Calculated properties

MgAlO(PO₄) in P2₁/c, monoclinic (600 K) was studied in DFT-r2SCAN, where its cubic forces at classical thermal displacements percent of harmonic equals 18, its four phonon percent of heat carrying phonons scattering equals 15 and its tunnelling percent of conductivity equals 16.
AgZn₂InS₄ in I4̄2m, tetragonal was studied in DFT-r2SCAN (remark: signs depend on the cell's orientation), where its Pockels coefficient (r41) equals 2.58 pm/V and its Pockels coefficient (r63) equals 2.32 pm/V.